{"compound": "orthorhombic Au2Li2SSe", "space_group": "Amm2, no. 38", "system": "1/1 superlattice", "method": "PET-OMAD-S (machine-learned potential)", "Debye temperature (elastic) [K]": 143.8}
{"compound": "rhombohedral C2TaZr", "space_group": "R-3m, no. 166", "system": "1/1 superlattice", "method": "r²SCAN", "Debye temperature (elastic) [K]": 647.7}